At the PBE level, Rh₂Sb (Pnma) shows a net moment of 0.00 μB/atom.